Calculations on triclinic MgSO3·5H2O (#1) with r2SCAN+rVV10 yield a formation energy from the elements of -1.3 eV atom⁻¹.
Calculations on monoclinic Gd3O4 (#12) with r²SCAN yield a formation energy from the elements of -3.5 eV atom⁻¹.
With r²SCAN, we obtain for CdZn4Te5 (P21) a formation energy from the elements of -0.6 eV atom⁻¹.
With r²SCAN, we obtain for tetragonal MnCoSi3 (#116) a formation energy from the elements of -0.2 eV atom⁻¹.
With r²SCAN, we obtain for tetragonal Mo2Si (#140) a formation energy from the elements of -0.3 eV atom⁻¹.
Calculations on CrTi2Te2 (I4/mmm) with r²SCAN yield a formation energy from the elements of -0.4 eV atom⁻¹.
Calculations on monoclinic La2NiIrO6 (#14) with r2SCAN+U yield a formation energy from the elements of -2.5 eV atom⁻¹.
Calculations on Cs4CaCr3I12 (Im-3) with r2SCAN+rVV10 yield a formation energy from the elements of -1.3 eV atom⁻¹.